Simulation summary

hexagonal CdTe, -0.5% uniaxial strain along [0001] by PBE -> strain energy 0.188 meV/atom, σ_uniaxial (tensile > 0) -0.252 GPa
LiBr, 2D form, +0.8% biaxial strain in its plane by PBE+D4 -> strain energy 0.405 meV/atom, mean normal membrane stress (tension positive) 0.255 N/m
Ag3BO3 in R-3c, +1.5% biaxial strain in the (0001) plane by PET-OMAD-S (machine-learned potential) (remark: doubtful: it relaxed to a cell whose proportions differ from the given one's by over 8%) -> strain energy 1.755 meV/atom, ⟨σ_∥⟩ (tension positive) 1.534 GPa
kesterite Cu2NiSnS4, -2.25% biaxial strain in the (001) plane by SevenNet-l3i5 (machine-learned potential) -> strain energy 3.204 meV/atom, ⟨σ_∥⟩ (tension positive) -1.185 GPa
CaSO4 in F-43m, +1% uniaxial strain along [001] by MACE-MPA-0+D3(BJ) (machine-learned potential) -> strain energy 0.058 meV/atom, σ_uniaxial (tensile > 0) 0.075 GPa
TiSi2O6 in C2, +1% uniaxial strain along [010] by rigid-ion Morse (force field) -> strain energy 0.243 meV/atom, σ_uniaxial (tensile > 0) 0.555 GPa
Cs2PtC2 in P-3m1, -0.75% biaxial strain in the (10-10) plane by r2SCAN -> strain energy 1.606 meV/atom, ⟨σ_∥⟩ (tension positive) -1.157 GPa
TiVO3 in R3c, +2% biaxial strain in the (10-10) plane, other dimensions held by PET-OMat-S+D3(BJ) (machine-learned potential) -> strain energy 9.215 meV/atom, ⟨σ_∥⟩ (tension positive) 6.699 GPa
hexagonal close-packed Ag, +1.5% biaxial strain in the (0001) plane by GFN1-xTB (tight binding) -> strain energy 3.148 meV/atom, ⟨σ_∥⟩ (tension positive) 1.853 GPa
RhCo3Pt in R3m, -0.8% biaxial strain in the (0001) plane by MACE-MPA-0 (machine-learned potential) -> strain energy 2.494 meV/atom, ⟨σ_∥⟩ (tension positive) -3.942 GPa
Ni2GeSi in P21/m, +2.4% uniaxial strain along [100] by PBEsol (remark: doubtful) -> strain energy 3.998 meV/atom
Ag2Cu3NiSn2 in Pm, -1.2% biaxial strain in the (001) plane by PET-OMat-S (machine-learned potential) -> strain energy 0.957 meV/atom, ⟨σ_∥⟩ (tension positive) -0.778 GPa
4H-SiC, -2.4% biaxial strain in the (0001) plane by PET-OMAD-S (machine-learned potential) -> strain energy 22.27 meV/atom, ⟨σ_∥⟩ (tension positive) -14.95 GPa
Li2Ag3 in I4/mmm, +2.4% biaxial strain in the (001) plane by PBEsol -> strain energy 3.007 meV/atom, ⟨σ_∥⟩ (tension positive) 1.339 GPa
Cd3ZnS2Se2 in Pm, -1.2% biaxial strain in the (001) plane by Stillinger-Weber (force field) -> strain energy 3.110 meV/atom, ⟨σ_∥⟩ (tension positive) -1.675 GPa
rhombohedral LiNbO3 in R3c, +3% biaxial strain in the (0001) plane, other dimensions held by PET-MAD-S 1.6 (machine-learned potential) -> strain energy 13.47 meV/atom, ⟨σ_∥⟩ (tension positive) 6.073 GPa
ordered In0.5Al0.5N in P3m1, +3% biaxial strain in the (0001) plane by PET-OMat-S (machine-learned potential) -> strain energy 20.15 meV/atom, ⟨σ_∥⟩ (tension positive) 7.742 GPa
PtFeNi6 in Fm-3m, +0.75% biaxial strain in the (001) plane by EAM (force field) -> strain energy 0.643 meV/atom, ⟨σ_∥⟩ (tension positive) 1.209 GPa
WMoS2Se2 in P3m1, +3.6% shear strain between [11-20] and [0001] by SevenNet-l3i5+D3(BJ) (machine-learned potential) -> strain energy 0.626 meV/atom, σ_shear 0.265 GPa
face-centered cubic Cu, -1.5% biaxial strain in the (110) plane by EAM (force field) -> strain energy 4.357 meV/atom, ⟨σ_∥⟩ (tension positive) -3.918 GPa
MnNi3O4 in P2/m, +2% biaxial strain in the (001) plane, other dimensions held by SevenNet-l3i5 (machine-learned potential) -> strain energy 10.01 meV/atom, ⟨σ_∥⟩ (tension positive) 7.756 GPa
rock-salt TiN in Fm-3m, -1% biaxial strain in the (110) plane by GFN1-xTB (tight binding) -> strain energy 2.068 meV/atom, ⟨σ_∥⟩ (tension positive) -3.972 GPa
1T-HfS2 in P-3m1, +3.38% shear strain between [1-100] and [11-20] by PET-OMAD-S+D3(BJ) (machine-learned potential) -> strain energy 4.131 meV/atom, σ_shear 1.944 GPa
Ca2Au2Pb in P4/mbm, -1% uniaxial strain along [110] by MACE-MPA-0 (machine-learned potential) -> strain energy 0.407 meV/atom, σ_uniaxial (tensile > 0) -0.510 GPa